Ti2N (dititanium nitride) (space group P42/mnm), boron trapped by the titanium vacancy
functional: PBEsol on rescaled r2SCAN geometries
remark: not checked against measurements
base-10 logarithm of the number of vacancies per host atom needed to bind half of the boron atoms at 100 °C: -6.2
base-10 logarithm of the number of vacancies per host atom needed to bind half of the boron atoms at 400 °C: -3.7
base-10 logarithm of the number of vacancies per host atom needed to bind half of the boron atoms at 800 °C: -2.4

Mo3Al (space group Pm-3n), B trapped at a vacancy of Mo
functional: r2SCAN+rVV10 on rescaled r2SCAN geometries
remark: not checked against measurements
base-10 logarithm of the number of vacancies per host atom needed to bind half of the boron atoms at 100 °C: -47.7
base-10 logarithm of the number of vacancies per host atom needed to bind half of the boron atoms at 400 °C: -27.0
base-10 logarithm of the number of vacancies per host atom needed to bind half of the boron atoms at 800 °C: -17.4

VSi2 (vanadium disilicide) (space group P6222), boron trapped by the silicon vacancy
functional: r2SCAN+rVV10 on rescaled r2SCAN geometries
remark: not checked against measurements
base-10 logarithm of the number of vacancies per host atom needed to bind half of the boron atoms at 100 °C: -33.5
base-10 logarithm of the number of vacancies per host atom needed to bind half of the boron atoms at 400 °C: -19.2
base-10 logarithm of the number of vacancies per host atom needed to bind half of the boron atoms at 800 °C: -12.6

WN (tungsten mononitride) (space group Pm-3m), boron trapped by the tungsten vacancy
functional: r²SCAN
remark: not checked against measurements
base-10 logarithm of the number of vacancies per host atom needed to bind half of the boron atoms at 100 °C: -13.8
base-10 logarithm of the number of vacancies per host atom needed to bind half of the boron atoms at 400 °C: -8.4
base-10 logarithm of the number of vacancies per host atom needed to bind half of the boron atoms at 800 °C: -5.9